Calculated properties

With optB88-vdW on rev-vdW-DF2 geometries, we obtain for an ordered monolayer of the phosphonic acid C11H25O3P (R-PO(OH)2 → RPO3H* + ½ H2, R = undecyl) on bare Au(111) (3.43 molecules per nm², 1 per cell) (remark: this kind of calculation missed its lab check; such changes were mostly too negative; noisy by about 0.05 eV; without the herringbone reconstruction) a change in work function on coating of -0.72 eV.
With r2SCAN+rVV10 on rev-vdW-DF2 geometries, we obtain for an ordered monolayer of the amine C8H19N (R-NH2 → RNH2*, R = octyl) on bare θ-TaN(0001), ending in Ta (4.48 molecules per nm², 1 per cell) (remark: this kind of calculation missed its lab check; such changes were mostly too negative) a change in work function on coating of -3.04 eV.
With optB88-vdW on rev-vdW-DF2 geometries, we obtain for an ordered monolayer of the thiol C6H6S (R-SH → RS* + ½ H2, R = phenyl) on bare NiAl(110) surface (molecules packed at 4.33 per nm², 2 to a cell) (remark: this kind of calculation missed its lab check; such changes were mostly too negative; noisy by about 0.05 eV) a change in work function on coating of -1.52 eV.
Calculations on an ordered monolayer of the phosphonic acid C4H11O3P (R-PO(OH)2 → RPO3H* + ½ H2, R = butyl) on Cu(110) (clean surface) (molecules packed at 4.46 per nm², 2 to a cell) with BEEF-vdW on rev-vdW-DF2 geometries (remark: this kind of calculation missed its lab check; such changes were mostly too negative; a thicker slab binds a little more weakly) yield a change in work function on coating of -0.33 eV.
With optB88-vdW on rev-vdW-DF2 geometries, we obtain for an ordered monolayer of the alcohol C8H18O (R-OH → RO* + H*, R = octyl, H* on a surface anion) on bare RuO2(110) surface (molecules packed at 2.55 per nm², 1 to a cell) (remark: this kind of calculation missed its lab check; r2SCAN+rVV10's magnetism here may be an artefact; such changes were mostly too negative; noisy by about 0.05 eV; without spin, though the layer may be magnetic) a change in work function on coating of -0.91 eV.
With r2SCAN+rVV10 on rev-vdW-DF2 geometries, we obtain for an ordered monolayer of the carboxylic acid C13H23F3O2 (R-COOH → RCOO* + ½ H2, R = 12,12,12-trifluorododecyl) on Co(0001) (clean surface) (molecules packed at 3.17 per nm², 1 to a cell) (remark: this kind of calculation missed its lab check; such changes were mostly too negative) a change in work function on coating of -0.65 eV.
Calculations on an ordered monolayer of the phosphonic acid C12H11O3P (R-PO(OH)2 → RPO3H* + ½ H2, R = biphenyl-4-yl) on Rh(111) (clean surface) (molecules packed at 4.6 per nm², 2 to a cell) with r2SCAN+rVV10 on rev-vdW-DF2 geometries (remark: this kind of calculation missed its lab check; such changes were mostly too negative) yield a change in work function on coating of -2.11 eV.
With rev-vdW-DF2, we obtain for an ordered monolayer of the amine C8H19N (R-NH2 → RNH2*, R = octyl) on adsorbate-free rutile-type GeO2(110) (molecules packed at 4.2 per nm², 3 to a cell) (remark: this kind of calculation missed its lab check; sensitive to the slab's thickness; such changes were mostly too negative; not every molecule is bonded to the surface) a change in work function on coating (the step in the vacuum level, with no band bending) of -2.82 eV.
With rev-vdW-DF2, we obtain for an ordered monolayer of the amine C12H27N (R-NH2 → RNH2*, R = dodecyl) on bare WC(0001), ending in W (molecules packed at 4.55 per nm², 1 to a cell) (remark: this kind of calculation missed its lab check; such changes were mostly too negative) a change in work function on coating of -2.80 eV.
With BEEF-vdW on rev-vdW-DF2 geometries, we obtain for an ordered monolayer of C6H6O (R-OH → RO* + ½ H2, R = phenyl) on bare Al(111) (4.84 molecules per nm², 2 per cell) (remark: this kind of calculation missed its lab check; such changes were mostly too negative; a thicker slab binds a little more weakly) a change in work function on coating of -0.17 eV.
With rev-vdW-DF2, we obtain for an ordered monolayer of the thiol C12H23F3S (R-SH → RS* + H*, R = 12,12,12-trifluorododecyl, H* on a surface anion) on bare wurtzite ZnO(10-10) (3.98 molecules per nm², 2 per cell) (remark: this kind of calculation missed its lab check; such changes were mostly too negative) a change in work function on coating (the step in the vacuum level, with no band bending) of 0.75 eV.
With rev-vdW-DF2, we obtain for an ordered monolayer of the phosphonic acid C12H27O3P (R-PO(OH)2 → RPO3H* + ½ H2, R = dodecyl) on Pt(111) (clean surface) (molecules packed at 3.75 per nm², 1 to a cell) (remark: this kind of calculation missed its lab check; such changes were mostly too negative) a change in work function on coating of -1.80 eV.
Calculations on an ordered monolayer of the alkene C10H20 (Ge-H* + R-CH=CH2 → Ge-CH2CH2R*, R = octyl) on H–Ge(111) (one H on each surface Ge) (molecules packed at 4.81 per nm², 2 to a cell) with rev-vdW-DF2 (remark: this kind of calculation missed its lab check; such changes were mostly too negative) yield a change in work function on coating (the step in the vacuum level, with no band bending) of -0.88 eV.
With r2SCAN+rVV10 on rev-vdW-DF2 geometries, we obtain for an ordered monolayer of the carboxylic acid C19H38O2 (R-COOH → RCOO* + ½ H2, R = octadecyl) on bare RuAl(110) surface (molecules packed at 3.19 per nm², 2 to a cell) (remark: this kind of calculation missed its lab check; r2SCAN+rVV10's magnetism here may be an artefact; such changes were mostly too negative) a change in work function on coating of -1.09 eV.
Calculations on an ordered monolayer of the alcohol C4H10O (R-OH → RO* + ½ H2, R = butyl) on bare Ni(111) (3.85 molecules per nm², 1 per cell) with BEEF-vdW on rev-vdW-DF2 geometries (remark: this kind of calculation missed its lab check; such changes were mostly too negative) yield a change in work function on coating of -1.59 eV.
Calculations on an ordered monolayer of the thiol C10H5F17S (R-SH → RS* + H*, R = 1H,1H,2H,2H-perfluorodecyl, H* on a surface anion) on bare rutile TiO2(110) (2.61 molecules per nm², 1 per cell) with optB88-vdW on rev-vdW-DF2 geometries (remark: this kind of calculation missed its lab check; sensitive to the slab's thickness; such changes were mostly too negative) yield a change in work function on coating (the step in the vacuum level, with no band bending) of 0.23 eV.
With r2SCAN+rVV10 on rev-vdW-DF2 geometries, we obtain for an ordered monolayer of the carboxylic acid C7H5F9O2 (R-COOH → RCOO* + H*, R = 1H,1H,2H,2H-perfluorohexyl, H* on a surface anion) on bare AlN(10-10) surface (molecules packed at 3.24 per nm², 1 to a cell) (remark: this kind of calculation missed its lab check; such changes were mostly too negative) a change in work function on coating (the step in the vacuum level, with no band bending) of -0.04 eV.
With optB88-vdW on rev-vdW-DF2 geometries, we obtain for an ordered monolayer of the thiol C10H5F17S (R-SH → RS* + ½ H2, R = 1H,1H,2H,2H-perfluorodecyl) on bare TiC(100) (3.57 molecules per nm², 2 per cell) (remark: this kind of calculation missed its lab check; such changes were mostly too negative; noisy by about 0.05 eV) a change in work function on coating of -0.10 eV.
Calculations on an ordered monolayer of the phosphonic acid C6H2F5O3P (R-PO(OH)2 → RPO3H* + H*, R = pentafluorophenyl, H* on a surface anion) on bare monoclinic HfO2(-111) substrate (molecules packed at 3.44 per nm², 3 to a cell) with optB88-vdW on rev-vdW-DF2 geometries (remark: this kind of calculation missed its lab check; such changes were mostly too negative) yield a change in work function on coating (the step in the vacuum level, with no band bending) of 0.00 eV.
With r2SCAN+rVV10 on rev-vdW-DF2 geometries, we obtain for an ordered monolayer of the phosphonic acid C11H25O3P (R-PO(OH)2 → RPO3H* + ½ H2, R = undecyl) on bare Mo(110) (3.58 molecules per nm², 1 per cell) (remark: this kind of calculation missed its lab check; such changes were mostly too negative) a change in work function on coating of -1.74 eV.
With rev-vdW-DF2, we obtain for an ordered monolayer of the carboxylic acid C11H5F17O2 (R-COOH → RCOO* + ½ H2, R = 1H,1H,2H,2H-perfluorodecyl) on bare W(110) (2.36 molecules per nm², 1 per cell) (remark: this kind of calculation missed its lab check; such changes were mostly too negative; a carboxylate has bent over, and binds through its carbon too) a change in work function on coating of -0.09 eV.
With r2SCAN+rVV10 on rev-vdW-DF2 geometries, we obtain for an ordered monolayer of the amine C4H11N (R-NH2 → RNH2*, R = butyl) on bare TiN(100) surface (molecules packed at 3.74 per nm², 1 to a cell) (remark: this kind of calculation missed its lab check; such changes were mostly too negative) a change in work function on coating of -1.50 eV.
Calculations on an ordered monolayer of the carboxylic acid C11H5F17O2 (R-COOH → RCOO* + ½ H2, R = 1H,1H,2H,2H-perfluorodecyl) on Pd(111) (clean surface) (molecules packed at 2.54 per nm², 1 to a cell) with optB88-vdW on rev-vdW-DF2 geometries (remark: this kind of calculation missed its lab check; r2SCAN+rVV10's magnetism here may be an artefact; such changes were mostly too negative; noisy by about 0.05 eV; without spin, though the layer may be magnetic) yield a change in work function on coating of -0.41 eV.
With r2SCAN+rVV10 on rev-vdW-DF2 geometries, we obtain for an ordered monolayer of the phosphonic acid C10H6F17O3P (R-PO(OH)2 → RPO3H* + H*, R = 1H,1H,2H,2H-perfluorodecyl, H* on a surface anion) on bare tetragonal SrTiO3(001), SrO-ended (molecules packed at 3.3 per nm², 1 to a cell) (remark: this kind of calculation missed its lab check; such changes were mostly too negative; protons moved, so the layer isn't quite the equation's product; includes a rearrangement of the surface) a change in work function on coating (the step in the vacuum level, with no band bending) of 3.19 eV.